Computed values

[DFT-r2SCAN] amorphous phase of InGaZnO4 (270 K/ps quench), O atom (neighbours Ga at 1.90 Å (which has 5 O), Zn at 1.98 Å (4 O), Zn at 2.05 Å (4 O), In at 2.19 Å (5 O)), defect-free, quenched sample 1 (remark: not checked against measurements; a learned potential made the glass): O 1s XPS binding energy shift (initial-state approximation) referenced to the mean of all O sites in the defect-free film = 0.05 eV
[DFT-r2SCAN] amorphous multicomponent oxide with In, Ga and Zn cations in a mole ratio of 1:1:4, O atom (bonded to 4 Zn; to 1 In and 3 Zn without the defect; 3.00 Å from the defect) at an O vacancy holding one H (charge -1; as H on metal; the missing O was bonded to 1 Ga and 3 Zn; nearest metals Ga at 1.7 Å, Zn at 2.0 Å, Zn at 2.5 Å, Zn at 2.6 Å and Zn at 3.3 Å) (remark: not checked against measurements; a learned potential made the glass; it may ionize in a larger cell; metals trap two of the electrons, and in HSE06 such forms are almost never as stable as charge +1; includes a lasting rearrangement of the glass; without the cell's charged background, about 0.2 eV higher per unit of positive charge; with the core hole its sign may differ): O 1s XPS binding energy shift (initial-state approximation) referenced to the mean of all O sites in the defect-free film = 0.11 eV, initial-state chemical shift of the O 1s XPS binding energy from the same atom's defect-free value = 0.33 eV
[DFT-r2SCAN] amorphous In-Zn-O with In:Zn = 1:3, O atom (bonded to 2 In and 2 Zn; to 2 In and 1 Zn without the defect; 3.46 Å from the defect) at an O vacancy holding one H (charge +1; as H on metal; the missing O was bonded to 2 In and 2 Zn; nearest metals Zn at 1.8 Å, In at 2.2 Å, In at 2.4 Å, Zn at 2.6 Å and Zn at 3.0 Å) (remark: not checked against measurements; a learned potential made the glass; without the cell's charged background, about 0.2 eV higher per unit of positive charge; with the core hole its sign may differ): O 1s XPS binding energy shift (initial-state approximation) referenced to the mean of all O sites in the defect-free film = -0.50 eV, initial-state chemical shift of the O 1s XPS binding energy from the same atom's defect-free value = 0.24 eV
[DFT-r2SCAN] amorphous In-Ga-Zn oxide (In:Ga:Zn = 2:1:1), O atom (bonded to 1 In and 2 Zn; to 2 In and 2 Zn without the defect; 3.31 Å from the defect) at an O vacancy (charge +2; the missing O was bonded to 3 In; nearest metals In at 2.2 Å, In at 2.5 Å, Ga at 2.7 Å, Zn at 2.7 Å and Zn at 2.8 Å) (remark: not checked against measurements; a learned potential made the glass; includes a lasting rearrangement of the glass; without the cell's charged background, about 0.2 eV higher per unit of positive charge; with the core hole its sign may differ): O 1s XPS binding energy shift (initial-state approximation) referenced to the mean of all O sites in the defect-free film = -0.31 eV, initial-state chemical shift of the O 1s XPS binding energy from the same atom's defect-free value = -0.40 eV